Q: What does r2SCAN give for TiGa<sub>2</sub>Al (I-4m2)?
A: The in-plane ρλ product is 13.74 10⁻¹⁶ Ω m² and the ρλ product along [001] is 15.57 10⁻¹⁶ Ω m².

Task: estimate the r2SCAN result for VMo (P4/nmm).
Answer: in-plane ρλ product 6.243 10⁻¹⁶ Ω m² and ρλ product along [001] 7.069 10⁻¹⁶ Ω m²

Task: estimate the MS-B86bl result for CaF2-type PtGa<sub>2</sub> (uniaxial strain ε = +2% along [001]).
Answer: in-plane ρλ product 8.391 10⁻¹⁶ Ω m² and ρλ product along [001] 7.567 10⁻¹⁶ Ω m²

Q: What does PBEsol give for LaAuInGe<sub>2</sub> (I-4m2)?
A: The in-plane ρλ product is 22.20 10⁻¹⁶ Ω m², the ρλ product along [001] is 13.13 10⁻¹⁶ Ω m² and the VRH Poisson's ratio is 0.405.